Formula  Case  Method  Remark  Result
RuAl/ZrO2/RuAl capacitor (polar Pca2_1 (001) film, (110) electrodes, short-circuited)  8 cation monolayers, single-domain state, abrupt contacts to CsCl-type RuAl strained onto the film, P defined relative to centrosymmetric cubic fluorite  PBEsol on r2SCAN+rVV10 geometries  not checked against measurements  out-of-plane electric field in the film (negative if it opposes the polarization) 2.2 MV/cm
reaction 1/2 [Cu(iPr-amd)]2(g) + 1/2 [Al(N(CH3)2)3]2(g) → Cu(s) + Al(N(CH3)2)2(iPr-amd)(g) + CH3NCH2(g) + 1/2 H2(g)  iPr-amd: N,N'-diisopropylacetamidinate  optB88-vdW//rev-vdW-DF2  this method missed its lab check, putting depositions too far uphill  electronic reaction energy 0.54 eV; reaction free energy with each gas at 1 bar (200 °C) -0.99 eV; reaction free energy with each gas at 1 bar (300 °C) -1.26 eV; reaction free energy with each gas at 1 bar (400 °C) -1.54 eV